Task: estimate the HISS result for a strontium-for-zirconium substitution (6-fold site) in Zr₃AlC₂ MAX phase (P6₃/mmc) (1 out of 18).
Answer: density of states within about 0.4 eV of the Fermi level 0.224 states/eV per atom

Task: estimate the DFT-r2SCAN result for the (101) surface of TaSn2 (I4/mcm) (4.3 Å film) (remark: doubtful: the cells may differ in a second way, such as a distortion that only some of them made, so their differences needn't come from the stated change).
Answer: mean distance to the nearest neighbour 2.706 Å, distance between the film's outermost nuclei 2.633 Å and shortest distance between two atoms 2.554 Å